DFT results

MnScLi2S4 (#10), Ti atom occupying a Sc lattice site, 1-in-4 replacement by r2SCAN -> substitution energy E_sub 1.03 eV
LaNiSb (P63/mmc), Si substituting for Sb, 1 in 8 by PBEsol -> substitution energy E_sub 0.48 eV
Au3AgSb4Te4 (#8) by HSE06 (remark: doubtful: it relaxed to a cell whose proportions differ from the given one's by over 8%) -> formation enthalpy -0.04 eV/atom
CuIr3La4 (#25), neutral vacant La site (next to 4 Cu and 3 Ir), supercell of 32 atoms by HSE06 -> density of electronic states g(E) within roughly 0.4 eV on either side of the Fermi level 0.420 states/eV per atom
(110)-oriented ordered Ta0.2Nb0.8Mo surface (#123), film thickness 9.0 Å by HISS (remark: doubtful: it includes the strain energy of another functional's geometry) -> surface energy γ 3.02 J/m²
(100)-oriented ordered Cd0.8Hg0.2Se surface (#119), film thickness 4.3 Å by HSEsol -> ionization potential 6.21 eV
Hf6InN (R-3), P substituting for N, 1 in 4 by SOGGA11 -> substitution energy E_sub 1.79 eV
(001)-oriented BiSnIn3 surface (#12), film thickness 10.6 Å by HSE12s+SOC (remark: doubtful: it includes the strain energy of another functional's geometry) -> surface energy γ 0.30 J/m²
Ta3Sr4NaO12 (#229) by TM (remark: doubtful: it includes the strain energy of another functional's geometry) -> formation enthalpy -2.97 eV/atom
HfZrAsP (P-3m1), neutral P-on-As antisite, 32-atom cell, from the pure elements by r2SCAN -> energy of formation -0.24 eV
Ga2RuHf6 (#189), neutral vacant Ga site, vs. pure elements, 27 atoms/cell by HSE06 (remark: doubtful: it includes the strain energy of another functional's geometry) -> energy of formation 3.44 eV
Sc3InN4 (Cmmm), C substituting for N (site 3 of 4), 1 in 16 by PBEsol (remark: doubtful) -> net spin magnetic moment per cell 0.355 μ_B, maximum site-projected spin moment 0.138 μ_B
(11-20)-oriented InAuSb surface (#156), film thickness 8.1 Å by HSEsol (remark: doubtful) -> work function φ 4.57 eV
AlPd3Pt4 (#139), neutral Al antisite on the Pd site (next to 4 Pd and 8 Pt), vs. pure elements, 32 atoms/cell by r2SCAN -> energy of formation -2.35 eV
BiPd4BaP2 (#123) by LDA -> density of electronic states g(E) within roughly 0.4 eV on either side of the Fermi level 0.618 states/eV per atom
(100)-oriented NbSiSb surface (#129), film thickness 5.4 Å by r2SCAN -> average nearest-neighbor distance 2.658 Å, slab thickness between the outermost nuclei 3.756 Å, minimum nearest-neighbour distance 2.481 Å
Au4Y3LaGe4 (#12) by r2SCAN -> atomic volume 22.0 Å³ per atom
Al3Ru6TaTi2 (#164), neutral vacant Al site (site 2 of 2), supercell of 36 atoms by r2SCAN -> density of electronic states g(E) within roughly 0.4 eV on either side of the Fermi level 0.708 states/eV per atom
ordered Ba0.875Ca0.125 (#225), Hf atom occupying a Ca lattice site, 1-in-4 replacement by PBEsol (remark: doubtful: a missing or small moment may come from starting with too little spin, or none) -> density of electronic states g(E) within roughly 0.4 eV on either side of the Fermi level 1.685 states/eV per atom
ZnCd5S5Se (#8), neutral vacant Cd site (site 2 of 5), supercell of 36 atoms by r2SCAN -> average displacement of first-nearest-neighbor atoms away from the defect site -0.105 Å, maximum change in position of a host atom 0.124 Å
Mo3Ti (#65) by r2SCAN -> formation enthalpy -0.06 eV/atom
Ga2PdPtCa (#129), neutral Ga antisite on the Pd site, supercell of 30 atoms by HISS -> density of electronic states g(E) within roughly 0.4 eV on either side of the Fermi level 0.377 states/eV per atom
(110)-oriented MnW3V4 surface (#123), film thickness 4.2 Å by LDA -> calculated energy gap 0.00 eV
Ta2PbBaO6 (#65), N atom occupying an O lattice site (6-fold site), 1-in-18 replacement by vdW-DF-C09 -> density of electronic states g(E) within roughly 0.4 eV on either side of the Fermi level 0.297 states/eV per atom